Computed values

* CrAsSe3 [Pnma]: r2SCAN+rVV10 energy above hull 0.0 meV/atom, cohesive energy 3.47 eV/atom, density 5.37 g/cm³
* Sc4Ru3Sn [R-3m]: r²SCAN plasma frequency 3.78 eV, rms Fermi velocity 4.68 ×10⁵ m/s, resistivity times mean free path 16.9 ×10⁻¹⁶ Ω m², lowest plasma frequency 3.57 eV, highest plasma frequency 3.87 eV, resistivity times mean free path along best axis 16.1 ×10⁻¹⁶ Ω m²